DFT results

Within r2SCAN meta-GGA, Zn₂Ir₂La (space group P4/mmm) is found to have a cell volume per atom of 18.9 Å³/atom.
Within DD-r2SCANH with spin-orbit coupling, Li3Nb3TeO12 (space group P1) is found to have a computed energy band gap of 4.65 eV.
Within HSE06 hybrid DFT, KNdGeS4 (space group P21) (remark: 4f levels left out) is found to have a computed smallest valence-to-conduction band separation at the same k-point of 3.47 eV.
Within Boltzmann equation in r2SCAN+U+rVV10, MnCuCl₃ (space group C2/m) (temperature: 300) (remark: without scattering by spins) is found to have an orientation-averaged phonon thermal conductivity at 300 K calculated with vdW-corrected r²SCAN+U of 1.41 W/(m K), a smallest principal value of the lattice thermal conductivity tensor at 300 K from the Boltzmann transport equation with r²SCAN+U of 0.67 W/(m K) and a κL,max/κL,min at 300 K from the r²SCAN+U phonon BTE of 2.70.